crystal; case; functional; mean length of its Si-Si bonds to the surface (before the kick) [Å]; Si-Cl bond length within the group (before the kick) [Å]; pre-recoil total Bader charge of the fragment [e]
Si(111) with one Si-H bond per outermost atom, of which 7.8 per nm² are converted to Si-Cl; recoil ejection of SiCl from the surface, kick along the outward normal to the group SiCl as a whole, which has 3 Si-Si bonds to the surface and whose Si lies 2.06 Å below the highest atom, 1.15 nm² cell at 0 K; DFT (r2SCAN); 2.35; 2.06; -0.03